Simulation summary

sapphire (Al<sub>2</sub>O<sub>3</sub>), Y-Y pair (Y<sub>Al</sub>–Y<sub>Al</sub>), charge +2, spin 1, about C1 symmetry, nucleus: O with 2 Al at 1.86 to 1.95 Å and 2 Y at 2.13 to 2.25 Å, 6.0 Å from the atom with the most spin / DFT-HSE06 / smallest-magnitude principal value of the ¹⁷O hyperfine tensor: -4.29 MHz / ¹⁷O HFC principal value A<sub>ii</sub> (second largest in magnitude): -4.63 MHz / largest-magnitude principal value of the ¹⁷O hyperfine tensor: -75.9 MHz / A<sub>iso</sub>^core(¹⁷O): 19.9 MHz
gaseous SnH3(tBu), name: (tert-butyl)trihydridotin / binary-encounter-Bethe (BEB) theory on G0W0 levels//ωB97X-D3(BJ) (remark: not checked against measurements) / electron energy at which the ionization cross section peaks: 66 eV
adsorbate-free Pt (111) facet, surface Pt atom (bonded to 9 Pt, and to N of the adsorbate; 0.1 Å above the adsorbate-free surface's top heavy atom; one of 2 alike) beside reacted SiH(NMe2)3 (split into C6H18N3Si (on Pt) and H (on Pt)), adsorbed at an areal density of 0.94/nm² / r2SCAN ΔSCF on r2SCAN+rVV10 geometries (remark: its lab check passed, but had no case like this; other products may be lower) / binding energy of the Pt 4f7/2 photoemission line (zero at the Fermi level, calibrated using one measured line): 71.32 eV / platinum 4f7/2 core-electron binding energy shift (ΔCEBE) from the same level in the substrate: 0.26 eV / ΔBE_initial(Pt 4f7/2) vs. substrate peak: 0.17 eV / Pt 4f7/2 core-level shift from the substrate line (final-state part only): 0.09 eV
H loss from adsorbed Mo(NH<sub>2</sub>)(PF<sub>3</sub>)<sub>4</sub> to give Mo(NH)(PF<sub>3</sub>)<sub>4</sub>* and H* on β-Mo<sub>2</sub>N(001) with Mo/N termination / rev-vdW-DF2 (remark: this method missed its lab check) / E<sub>a</sub> from the adsorbed reactant: 1.13 eV
oxygen vacancy near the a-Al<sub>2</sub>O<sub>3</sub>/a-SiO<sub>2</sub> interface, 0.9 Å into the amorphous SiO2 from interface 1, total charge 0, reaction: Si-Si + H2O → Si-OH + H-Si / DFT-r2SCAN (remark: one path at one site in one model; an end point may not be fully relaxed; more than one step, with one saddle converged; the path dips below its end; the products have a lower arrangement; not checked against measurements) / reverse energy barrier: 1.24 eV
a shorted capacitor of polar (Pca21) ZrO2 (001) between Ti-ended TiN(111) electrodes, 8 cation planes thick, rock-salt TiN strained to fit the film, abrupt single-domain model, polarization counted from cubic fluorite, with 1/2 H added for each outermost cation at its top interface, at the bottom electrode / spin-polarized r2SCAN+rVV10 on geometries relaxed without spin (remark: the same calculation in r2SCAN+rVV10 missed its lab check; a band edge is near the Fermi level in r2SCAN+rVV10, so carriers may spill into the film; electrons in the film probably pin an interface's barrier; includes any change in the interface's bonding) / change in electron barrier height on polarisation reversal (pointing away from the electrode minus towards it): 0.61 eV
gas-phase metathesis of RhH(CO)<sub>4</sub> with SiH<sub>3</sub>N(CH<sub>3</sub>)<sub>2</sub> to form Rh(N(CH<sub>3</sub>)<sub>2</sub>)(CO)<sub>4</sub> and SiH<sub>4</sub> / PW6B95-D3(BJ)//ωB97X-D3(BJ) (remark: not checked against measurements) / 298 K reaction enthalpy: 140.0 kJ/mol
amorphous In-Zn-O with In:Zn = 1:1, O atom (bonded to 4 Zn; 2.55 Å from the defect) at an O vacancy with one H 2.3 Å away (charge -1; as H on metal; the missing O was bonded to 1 In and 3 Zn; the metals nearest to the vacant site are In at 1.5 Å, Zn at 1.7 Å, Zn at 1.9 Å, Zn at 2.4 Å and Zn at 3.4 Å) / HSE06 on r2SCAN geometries (remark: such values missed their lab check; a learned potential made the glass; it may ionize in a larger cell; metals trap two of the electrons, and in HSE06 such forms are almost never as stable as charge +1) / electric quadrupole coupling constant C_Q of the O-17 nucleus: -1.92 MHz
non-crystalline In–Ga–Zn oxide with [In]:[Ga]:[Zn] = 1:1:2, In atom (bonded to 6 O at 2.07 to 2.39 Å), quenched sample no. 7, free of defects / r2SCAN with semicore states (remark: such values missed their lab check, which had only other elements; a learned potential made the glass) / ¹¹⁵In quadrupole coupling C_Q (eQV_zz/h): -298 MHz
bare (0001)-oriented Ru, band of the umbrella of CH3 bonded to O (one mode per cell) at the reacting site before the step OMe* + H* → MeOH (earlier: MeOH dissociates at a bond to H), slab model with a cell area of 1.0 nm² / DFT-PBEsol (remark: not checked against measurements) / per-cell infrared absorption intensity for light polarized normal to the surface: 1.6 km/mol
HfSiO<sub>4</sub> in I4<sub>1</sub>/amd, tetragonal, B-Ti pair (B<sub>Si</sub>–Ti<sub>Hf</sub>), charge 0, spin 1/2, about Cs symmetry, nucleus: O with 1 Ti at 2.03 Å, 1 B at 2.27 Å and 1 Hf at 2.31 Å, with the most spin / DFT-HSE06 (remark: a lower, rearranged state exists) / isotropic ¹⁷O HFCC: -43.1 MHz / axial component of the ¹⁷O hyperfine tensor, (A∥ − A<sub>iso</sub>)/2: -133 MHz / ¹⁷O nuclear quadrupole coupling e²Qq/h: -15.1 MHz / asymmetry parameter η: 0.35 / spin density integrated over the atom's Voronoi cell: 0.939 electrons / s contribution to the site's PAW-sphere spin magnetisation: 0.012 electrons
α-cristobalite SiO2(101) with 4.9 single silanols per nm², band of the bend of OH bonded to Si (mixed with the bend of CH bonded to two C and Hf; one mode per cell) at the reacting site after the step O-Hf(C5H5)2Cl* + H2O → O-Hf(C5H5)2(OH)* + HCl (earlier: HfCp2Cl2 binds at O-H and loses Cl as HCl), 1.6 nm² cell / rev-vdW-DF2 (remark: such values missed their lab check in r2SCAN+rVV10; the product may have lower forms) / harmonic frequency ω: 1088 1/cm
free-standing (101) slab of nonpolar orthorhombic (Pbcn) HfO<sub>2</sub> with 8 cation layers, reference cell for hkl: 4.9 × 5.7 × 5.2 Å, adsorbate loading per face: 3 H<sub>2</sub>O per 41 Å² / LDA on r2SCAN+rVV10 geometries (remark: the same calculation in r2SCAN+rVV10 missed its lab check; the bare film is only metastable) / average adsorption energy E<sub>ads</sub> per H<sub>2</sub>O molecule, referenced to the clean slab (negative if favourable): -1.850 eV
InAl3As4 in P-43m, Y on In's site, an ordered alloy / DFT-r2SCAN / Bader charge of the Y atom in charge state 0: 1.82 e
clean c-TaN(100) with a distorted structure, O atom (bonded to C and Ti, and to Ta of the surface; one of 4 alike) of intact adsorbed Ti(OiPr)4, adsorbed at an areal density of 0.65/nm² / PBEsol ΔSCF on r2SCAN+rVV10 geometries (remark: its lab check passed, but had no case like this; the thin slab distorts; the surface is metastable, as it has a lower form; the slab is probably too thin, so it may be 0.4 eV off; the hole is probably overscreened in this small cell) / binding energy of the O 1s photoemission line (zero at the Fermi level, calibrated using one measured line): 532.20 eV
elementary step HCHO* ⟶ HCO* + H* on a Rh(111) surface precovered with hexafluoroacetylacetonate at 1.3 nm⁻², 1.57 nm² cell, hfac: hexafluoroacetylacetonate / r2SCAN+rVV10//rev-vdW-DF2 (remark: the same calculation in rev-vdW-DF2 missed its lab check on clean surfaces' barriers; the slab's lower magnetic state isn't used) / E<sub>a</sub> from the adsorbed reactant: 0.12 eV / E<sub>a</sub> of the reverse step, with the products adsorbed apart as the reference: 0.63 eV
S on Si's site with added H near the SiO<sub>2</sub>/Si(001) interface, model 3, 3.7 Å on the silicon side of interface no. 1 / TASK (remark: one site in one model; the same calculation in HSE06 missed its lab check) / trap energy E<sub>T</sub> − E<sub>V</sub> for the +1/0 transition, referenced to the Si valence band: 1.00 eV
non-crystalline In–Ga–Zn oxide with [In]:[Ga]:[Zn] = 5:1:6, O atom (bonded to 1 In, 1 Ga and 2 Zn at 1.88 to 2.23 Å), quenched sample no. 5, free of defects / r2SCAN with semicore states (remark: such values missed their lab check; a learned potential made the glass) / electric quadrupole coupling constant C_Q of the O-17 nucleus: 1.78 MHz
initially adsorbate-free Cu(111) slab with S added at an areal density of 1.5 nm⁻², recoil ejection of CuS from the surface, CuS with its shared ligands kicked outward normal to the surface, its Cu bonded to 9 surface Cu atoms and its S atoms making 2 bonds to surface Cu, Cu 1.60 Å under the uppermost atom, 0.66 nm², 0 K, one run at 9.019 eV recoil / r2SCAN molecular dynamics / net spin moment inside the atomic spheres of the CuS at 13.61 fs: 0.00 μ_B / net spin moment inside the atomic spheres of the CuS at 26.54 fs: 0.00 μ_B / net spin moment inside the atomic spheres of the CuS at 39.99 fs: 0.00 μ_B / net spin moment inside the atomic spheres of the CuS at 57.45 fs: 0.00 μ_B / net spin moment inside the atomic spheres of the CuS at 74.33 fs: 0.00 μ_B / net spin moment inside the atomic spheres of the CuS at 95.02 fs: 0.38 μ_B
α-CaF<sub>2</sub>, H at an interstitial site, total magnetization (μB): 0 for q = +1, 1 for q = 0 / DFT-HSE06 (remark: one charge is never the lowest (negative U)) / generalized coordinate change ΔQ, charge states +1/0: 4.57 amu^½ Å / ΔR<sub>max</sub> between charge states +1 and 0: 1.92 Å
1T-HfS2 in P-3m1, Bi on S's site / r2SCAN+rVV10 (remark: the spin is unsure) / Bi site-projected magnetic moment inside the PAW augmentation sphere, defect charge +4: 0.20 μ_B / Bi site-projected magnetic moment inside the PAW augmentation sphere, defect charge +1: 0.81 μ_B / Bi site-projected magnetic moment inside the PAW augmentation sphere, defect charge 0: 0.43 μ_B
Br-terminated Si(100)-(2×1) (one Br per dimer atom), one impact of a neutral 25 eV He atom, normal incidence, aimed 0.1 Å from the highest Si atom, on a line passing 0.77 Å from an Br 2.1 Å above the top and 0.10 Å from an Si at the top, slab at 0 K / r2SCAN molecular dynamics (remark: one trajectory, not a mean) / smallest projectile–Br internuclear distance during the collision: 1.14 Å / smallest projectile–H internuclear distance during the collision: 1.32 Å / smallest projectile–Si internuclear distance during the collision: 1.08 Å / highest single-atom silicon recoil energy in the target: 1.48 eV / highest single-atom bromine recoil energy in the target: 1.68 eV
reaction 3 Hf(N(CH3)2)4(g) + 9/2 N2H4(g) → Hf3N4(s) + 12 CH3NCH2(g) + 15/2 H2(g) + 5 NH3(g) / RPBE//rev-vdW-DF2 (remark: this method missed its lab check, putting depositions too far uphill) / ΔE<sub>elec</sub> of reaction: 2.29 eV / thermodynamic driving force as ΔG of reaction at 200 °C, each gas at 1 bar: -11.26 eV / thermodynamic driving force as ΔG of reaction at 300 °C, each gas at 1 bar: -13.54 eV / thermodynamic driving force as ΔG of reaction at 400 °C, each gas at 1 bar: -15.83 eV
Te-substituted 2H-MoS<sub>2</sub> (P63/mmc, 6.25% of the S sublattice, 2.3×10²¹ dopants/cm³), bulk layered compound, periodic impurities in the neutral charge state, lattice vectors from r2SCAN+rVV10 before doping, SOC off / r2SCAN on r2SCAN+rVV10 geometries (remark: not checked against measurements) / conduction valley energy at K relative to the CB edge, undoped host: 0.064 eV / doping-induced change in the energy of the K electron valley above the conduction band edge: 0.142 eV